Calculated properties

Within r²SCAN, Sr3Pt3Sn (Cmcm) is found to have an absorption of a small sphere in water (400 to 700 nm) of 25 μm²/μm³ and an absorption of a small sphere in water (700 to 1350 nm) of 7.4 μm²/μm³.
Within r²SCAN, MgPd5S (P4/mmm) is found to have an absorption of a small sphere in water (400 to 700 nm) of 18 μm²/μm³ and an absorption of a small sphere in water (700 to 1350 nm) of 2.8 μm²/μm³.